{"compound": "In₃La₂Sn₃", "space_group": "Pmmm", "method": "r²SCAN", "absorption cross section per unit volume of a small sphere in water from 400 to 700 nm [μm²/μm³]": 15, "absorption cross section per unit volume of a small sphere in water from 700 to 1350 nm [μm²/μm³]": 3.2}
{"compound": "Na₄S₅Si₂", "space_group": "P1̄", "method": "r²SCAN", "shortest Si–S bond length [angstrom]": 2.10, "shortest Na–S bond length [angstrom]": 2.79}
{"compound": "4H-Cu", "space_group": "P63/mmc", "measured": "Cu (fcc, Fm-3m): bulk modulus = 138 GPa", "method": "r²SCAN", "bulk elastic modulus [GPa]": 163}
{"compound": "Sc2MgTiN", "space_group": "P4/mmm", "method": "r²SCAN", "reflectivity for light of wavelength 450 nm [%]": 44, "reflectivity for light of wavelength 550 nm [%]": 50, "reflectivity for light of wavelength 633 nm [%]": 47, "reflectivity for light of wavelength 650 nm [%]": 47}
{"compound": "C₇H₅I₂O₂Re", "space_group": "C2/m", "method": "r2SCAN+rVV10", "electric field gradient (EFG) Vzz at rhenium nuclei [×10²¹ V/m²]": 46.0, "η of the EFG at Re": 0.85, "abs(CQ) for Re [MHz]": 2158, "frequency of the uppermost Re NQR line [MHz]": 585, "electric field gradient (EFG) Vzz at oxygen nuclei [×10²¹ V/m²]": -0.61, "η of the EFG at O": 0.70}
{"compound": "Fe₃Ni₄Zr₂", "space_group": "C2/m", "method": "r²SCAN", "Fe–Fe nearest-neighbor distance [angstrom]": 2.36, "Ni–Ni nearest-neighbor distance [angstrom]": 2.43, "shortest Zr–Ni bond length [angstrom]": 2.70}
{"compound": "Sr2Pd3O8", "space_group": "C2/m", "method": "r²SCAN", "elastic constant C44 [GPa]": 49.1, "elastic constant C55 [GPa]": 52.2, "elastic constant C66 [GPa]": 21.1, "elastic constant C15 [GPa]": -4.4, "elastic constant C25 [GPa]": -3.2, "elastic constant C35 [GPa]": -2.0}
{"compound": "Chevrel phase Mo₆Se₈Yb", "method": "r²SCAN", "electric field gradient (EFG) Vzz at molybdenum nuclei [×10²¹ V/m²]": -3.13, "η of the EFG at Mo": 0.86, "abs(CQ) for Mo [MHz]": 1.66, "frequency of the uppermost Mo NQR line [MHz]": 0.450}
{"compound": "CsMnS₄Sr", "space_group": "P2₁/m", "method": "HSE", "computed direct band gap [eV]": 1.21}
{"compound": "FeLaN₃", "space_group": "P1̄", "method": "r²SCAN", "electric field gradient (EFG) Vzz at lanthanum nuclei [×10²¹ V/m²]": 8.06, "η of the EFG at La": 0.71, "abs(CQ) for La [MHz]": 40.1, "frequency of the uppermost La NQR line [MHz]": 8.14, "electric field gradient (EFG) Vzz at iron nuclei [×10²¹ V/m²]": -6.40, "η of the EFG at Fe": 0.51}
{"compound": "Br₂Cl₄SeTl₂", "space_group": "I4/mmm", "method": "r2SCAN+rVV10", "electron effective mass in the ab plane [m_0]": 0.56, "electron effective mass along c [m_0]": 0.37}
{"compound": "roubaultite (Cu₂U₃O₈(CO₃)₂(OH)₂·4H₂O)", "method": "r2SCAN+rVV10", "magnetic moment at the Cu site [Bohr magnetons]": 0.72}
{"compound": "Cu3Au-type HfRh₃", "method": "r²SCAN", "ħω_p [eV]": 6.05, "rms electron group velocity at EF [×10⁵ m/s]": 5.13, "bulk resistivity × electron mean free path [×10⁻¹⁶ Ω m²]": 7.43}
{"compound": "BaGe₄N₇Y", "space_group": "P6₃mc", "method": "r²SCAN", "DOS effective mass md* of the conduction band [m_0]": 0.26, "effective conduction band density of states (300 K) [per cm³]": 3.4e+18, "energy separation between the two lowest conduction bands [eV]": 0.72, "hole eff. mass [m_0]": 2.2, "hole density-of-states effective mass [m_0]": 5.8, "valence band effective density of states Nv at 300 K [per cm³]": 3.5e+20}
{"compound": "Cs2CoP4O12", "space_group": "P21/c", "method": "r2SCAN+U", "DOS effective mass md* of the conduction band [m_0]": 22, "effective conduction band density of states (300 K) [per cm³]": 2.6e+21, "gap to the next-higher conduction band in the same spin channel [eV]": 0.00, "hole density-of-states effective mass [m_0]": 16, "valence band effective density of states Nv at 300 K [per cm³]": 1.7e+21, "splitting between the top valence band and the next same-spin band [eV]": 0.00}
{"compound": "SnVO(PO4)", "space_group": "P-1", "method": "r2SCAN+U", "elastic constant C44 [GPa]": 42.6, "elastic constant C55 [GPa]": 41.3, "elastic constant C66 [GPa]": 37.3, "elastic constant C14 [GPa]": 7.9, "elastic constant C15 [GPa]": -2.3, "elastic constant C16 [GPa]": 14.8}
{"compound": "BiMnNa", "space_group": "P4/nmm", "method": "r2SCAN+rVV10", "mean Na Bader volume [Å3]": 10.6, "mean Mn Bader volume [Å3]": 17.5, "mean Bi Bader volume [Å3]": 49.0}
{"compound": "IrMo", "space_group": "P4/mmm", "measured": "IrMo (Pmma): band gap = 0 eV (a metal, no gap)", "method": "r²SCAN", "computed band gap with SOC [eV]": 0.00}
{"compound": "Tl2HgBr2", "space_group": "P21/m", "method": "r2SCAN+rVV10", "shortest Tl–Br bond length [angstrom]": 3.11, "Hg–Hg nearest-neighbor distance [angstrom]": 3.17}
{"compound": "AlCa₂Ga₃Pt₄", "space_group": "P4̄m2", "method": "r²SCAN", "real dielectric function ε1(633 nm)": -13, "imaginary dielectric function ε2(633 nm)": 16}
{"compound": "K₄S₈ThY₃", "space_group": "R3̄m", "method": "r2SCAN+rVV10", "enthalpy of formation [eV atom⁻¹]": -2.1}
{"compound": "IrScYZn", "space_group": "F4̄3m", "method": "r²SCAN", "absorption cross section per unit volume of a small sphere in water from 400 to 700 nm [μm²/μm³]": 19, "absorption cross section per unit volume of a small sphere in water from 700 to 1350 nm [μm²/μm³]": 9.2}
{"compound": "Cu₄La₃Zn₂", "space_group": "C2/m", "method": "r²SCAN", "absorption cross section per unit volume of a small sphere in water from 400 to 700 nm [μm²/μm³]": 30, "absorption cross section per unit volume of a small sphere in water from 700 to 1350 nm [μm²/μm³]": 2.9}
{"compound": "C6H9NO6", "space_group": "Cc", "method": "HSE", "computed direct band gap [eV]": 6.71, "computed band gap with SOC [eV]": 6.69}